First-principles data

With r2SCAN+rVV10, we obtain for the ligand transfer F* + SiCl2(CH3)2 → Cl* + SiFCl(CH3)2, which hands Cl to a top Hf atom (originally bonded to 6 F) on HfF4(100) surface (1.52 nm² cell) a ZPE correction to the activation energy from the adsorbed state of 0.00 eV, a zero-point correction to the apparent activation barrier, measured from the separated reactants of 0.03 eV, a zero-point energy change upon adsorption prior to reaction of 0.04 eV and a ZPE(separated products) − ZPE(separated reactants) of 0.01 eV.
Calculations on the Br⁻ + C2H5⁺ ion-pair channel of gas-phase C2H5Br under electron impact (parent molecule: bromoethane) with B2GP-PLYP-D3(BJ)//ωB97X-D3(BJ) (remark: not checked against measurements) yield a thermochemical threshold at 0 K of 7.73 eV.
With HSE06 on r2SCAN geometries, we obtain for an O atom (neighbours Zn at 2.02 Å (which has 5 O), Zn at 2.04 Å (4 O), In at 2.11 Å (4 O), Zn at 2.19 Å (6 O); 2.56 Å from the defect) at interstitial H (charge -1; as H on metal; nearest metals Zn at 1.7 Å, In at 1.8 Å, Zn at 2.6 Å, Ga at 3.2 Å and Zn at 3.2 Å) in amorphous InGaZnO_x (In/Ga/Zn molar ratio 1/1/4) (remark: such values missed their lab check; a learned potential made the glass; usually not the lowest form at this charge) a ¹⁷O NMR quadrupolar coupling parameter C_Q of 3.54 MHz and an EFG tensor asymmetry of 0.83.
With B2GP-PLYP-D3(BJ)//ωB97X-D3(BJ), we obtain for the gas-phase dissociative electron attachment e⁻ + SiMe2F2 → SiMeF2⁻ + CH3 (remark: not checked against measurements) a thermochemical threshold at 0 K of 2.58 eV.
With PBEsol on r2SCAN+rVV10 geometries, we obtain for a short-circuited TiN(111)/Hf0.5Zr0.5O2(001)/TiN(111) capacitor with a polar Pca2_1 film and Ti-terminated electrodes (8 cation planes thick, ordered alloy, rock-salt TiN strained to fit the film, abrupt single-domain model, polarization counted from cubic fluorite, with 1/2 N added for each outermost cation at its top interface, polarized toward the top interface) (remark: not checked against measurements; the reference film became distorted at an interface; includes any change in the interface's reconstruction) an uncorrected N incorporation energy at the stoichiometric interface, referenced to N2 at 0 K of -3.51 eV per N added.
With r2SCAN+rVV10, we obtain for the reaction N-H* + MoCl5 → N-MoCl4* + HCl at a full inhibitor layer of HCOOH (bound by HCOOH + NH2* → CHO2* + NH3; 4.3 per nm²) on NH2/NH-terminated amorphous Si3N4 (4.3 NH2/nm², 4.3 NH/nm²) (1.16 nm² cell) (remark: one patch of a glass that a learned potential made; the slab has a lower form) a transition-state Bader charge of the reacting N atom of -1.89 e, a transition-state Bader charge of the reacting H atom of 0.41 e, a transition-state Bader charge of the reacting Mo atom of 2.08 e and a transition-state Bader charge of the reacting Cl atom of -0.48 e.
With r2SCAN+rVV10, we obtain for one Kr atom in amorphous carbon-doped silicon oxide (SiCOH) with a methyl/Si molar ratio of one third (represented by Si30C10O55H30) (at one cell's bottleneck, centred 1.07 Å from the nearest atom of the undisturbed glass, closest contact Kr to H 2.66 Å) (remark: not checked against measurements; the glass is a bond-switching model) a percolation barrier for permeation through the glass, measured from the free gas of 0.51 eV, a percolation barrier for diffusion through the glass, measured from the deepest site of 0.73 eV and a ZPE correction to the permeation barrier of 0.01 eV.
Calculations on a 3-layer MoS2 nanosheet with AbA BaB AbA interlayer registry (sites lettered from the bottom, anions in capitals) with rev-vdW-DF2 with spin-orbit coupling (remark: not checked against measurements) yield a calculated band gap of 1.1 eV.
Calculations on TiO2:Ta (anatase, 4 Ta in place of Ti plus 1 vacant Ti site per 12 f.u.) (lowest arrangement found, stress-free, space group P1) with r2SCAN+rVV10 (remark: not checked against measurements) yield an average Ti–ligand bond length of 1.949 Å, an effective co-ordination number of titanium of 5.8, an average Ta–ligand bond length of 1.955 Å and an effective co-ordination number of tantalum of 5.6.
With DD-r2SCAN, we obtain for Sc on Si's site in diamond cubic Si (space group Fd-3m) (net spin 1 μB at charge 0 and 0 μB at charge -1) a mass-weighted displacement ΔQ between charge states 0 and -1 of 3.39 amu^½ Å and a largest atom displacement on changing charge state, 0/-1 of 0.40 Å.
With hybrid DFT (HSE06), we obtain for Na/Ga co-substituted wurtzite ZnO with cation-site fractions of 8.33% Na and 8.33% Ga (stress-free, one quasi-random Zn40Na4Ga4O48 cell) (remark: not checked against measurements) an a-axis length of 3.272 Å and a lattice constant c of 5.243 Å.
Calculations on the gas-phase reaction PF3 → PF2 + F with a collision-limit estimate on ωB97M-V//PBE0-D3(BJ) with Lindemann falloff (remark: not checked against measurements) yield a decadic logarithm of the maximum rate coefficient in s⁻¹ at 300 °C in 100 Pa of N2 of -36.2.
Calculations on the reaction Si-C + H2O → Si-OH + H-C of one molecule with one Si-C bond in amorphous SiCN:H with a hydrogen content of 39 at.% (simulation cell Si36N22C28H54) (at one 1.91 Å bond picked for a low transition state, with the attacked Si bonded to 1 N and 3 C, and the leaving C to 4 Si at angles of 99°, 102° and 108° to the bond) with r2SCAN on r2SCAN+rVV10 geometries (remark: not checked against measurements; the glass is a bond-switching model) yield a reactant complex energy with respect to the isolated molecule and the empty glass of -0.04 eV.
Calculations on the reaction Hf(OtBu)4 → Hf(OtBu)3* + OtBu* (Hf(OtBu)4 = tetrakis(tert-butoxo)hafnium) at a full inhibitor layer of butanethiol (bound by BuSH → C4H9S* + ½ H2; 6.1 per nm²) on bare Cu(111) (1.48 nm² cell) with rev-vdW-DF2//r2SCAN+rVV10 (remark: not checked against measurements; a higher saddle may lie on the way; a surface atom is drawn up, over an unknown barrier; an inhibitor lifts off the surface, over an unknown barrier; an unconfirmed saddle; includes a rearrangement of the surface; the inhibitors move aside, over an unknown barrier) yield an energy of the transition state with respect to the separated reactants of 1.95 eV, an activation energy from the adsorbed state of 2.46 eV and a transition-state energy difference between the inhibited and uninhibited surfaces (inhibited − uninhibited, each at its best site) of 2.30 eV.
Calculations on the gas-phase dissociation WCp(CO) → W(CO) + Cp with ωB97M-V//ωB97X-D3(BJ) (remark: not checked against measurements; a ground state's spin is unsure) yield a dissociation energy at 0 K of 4.72 eV.
Calculations on a Ga atom (bonded to 4 O; 3.72 Å from the defect) at interstitial H (charge -1; as a hydroxyl; nearest metals Zn at 2.6 Å, In at 2.8 Å, Ga at 2.9 Å, Ga at 2.9 Å and In at 3.1 Å) in amorphous InGaZnO4 of low density (5.53 g/cm³) with DFT (r2SCAN) (remark: not checked against measurements; a learned potential made the glass; it may ionize in a larger cell; metals trap two of the electrons, and in HSE06 such forms are almost never as stable as charge +1; without the cell's charged background, about 0.2 eV higher per unit of positive charge; with the core hole its sign may differ) yield an initial-state ΔBE(Ga 1s) vs. the Ga mean in the defect-free film of -0.02 eV and an initial-state contribution to the Ga 1s binding energy shift, referenced to the same atom with no defect present of 0.03 eV.